Calculated properties

Ga2Al4AsSb5 (space group P3m1) by PBEsol → lowest ω_opt(Γ) (< 0 if imaginary) 31.56 cm⁻¹
MnZn (space group P4/mmm) by r2SCAN → magnetization M 1.85 μ_B/atom
tetragonal CHN, under 3 GPa pressure by MGGAC (remark: doubtful) → directionally averaged hole effective mass (harmonic mean) 2.167 mₑ
CoNi3Al2 (space group Pmmm), spins up-up-down by r2SCAN → magnetization M 0.13 μ_B/atom
PtPdV6Si4 (space group Pm) by r2SCAN → formation enthalpy -0.45 eV atom⁻¹
Au2SnBi (space group P-3m1) by r2SCAN → density 12.23 g/cm^3, mean nearest-neighbor separation 2.857 Å
LaLuSc2Se6 (space group P3m1), uniaxially strained by -4.5% along [1-100] by PBEsol → calculated VBM–CBM gap 1.11 eV
HfPdP (space group P-62m) by PBEsol → calculated VBM–CBM gap 0.00 eV